Simulation summary

PBEsol+DMFT predicts that SrRuSi3 [No. 107] has a highest long-lived on-site d-electron moment in the paramagnetic (PM) phase of 0.068 Bohr magnetons, a largest equal-time local magnetic moment of any d shell of 1.388 Bohr magnetons and a quasiparticle mass enhancement factor m*/m_b of 1.057.
PET-OMAD-S (machine-learned potential) gives Cu2HfP2 [No. 164] an atomic volume of 14.9 Å³/atom.
r2SCAN+D3(BJ) predicts that HfSn2S2TeSe3 [Cm] (remark: doubtful: it includes the strain energy of another functional's geometry) has a ΔE_mix vs. Cm HfSn2S2Se4 and Cm HfSn2S2Te4 of -4.056 meV/atom.
PET-OMAD-S (machine-learned potential) gives a (10-10)-oriented Ta4W5 surface [No. 164] (film 7.8 angstroms in thickness) a γ_surf of 3.40 J/m^2.
DFT-PBEsol predicts that Ba2LiAg3InGe3 [No. 115] has a calculated E_gap of 0.00 eV.
LDA+U gives the V_{Zn}⁰ defect (site 2 of 3) in Mg3CdZn3O7 [No. 8] (28-atom supercell) a net spin magnetisation per cell of 1.999 Bohr magnetons and a largest atomic spin magnetic moment of 0.404 Bohr magnetons.
SG4 predicts that the (100) surface of PdAu2Al6 [Immm] (6.3 Å film) has a vacuum work function of 4.55 eV.
r2SCANh predicts that Bi substituting for Nb (6-fold site) in NbSeO5 [P1] (1 in 4) has a calculated largest spacing between adjacent energy levels near the Fermi level of 2.683 eV and a calculated E_gap (HOMO-LUMO) of 2.683 eV.
hybrid DFT (HSE06) predicts that Cu2BiO3 [No. 14] has an atomic volume of 13.7 Å³/atom.
mBEEF predicts that Mg4PdAg2 [No. 166] has an electronic density of states near the Fermi level (within about 0.4 eV) of 0.317 states/eV per atom.
DFT-PBEsol gives a (010)-oriented double perovskite strontium yttrium tantalate surface (film 5.9 angstroms in thickness) a γ_surf of 1.11 J/m^2.
DFT (r2SCAN) predicts that MnCo5Al4 [No. 123] has a unit-cell parameter a of 2.845 Å and a cell parameter along the c axis of 14.12 Å.